crystal & case & theory & remark & Ga 2p core-level shift (CLS) referenced to the ideal bulk crystal [eV] \\
\hline
wurtzite GaN & F(N)–P(N) complex, charge 0, atom: Ga with 2 N at 1.98 to 1.99 Å, 1 P at 2.28 Å, 1 Ga at 2.51 Å and 1 F at 2.56 Å, 2.3 Å from the defect & HSE06 ΔSCF on r2SCAN geometries & such values missed their lab check, which had only other elements & -0.67 \\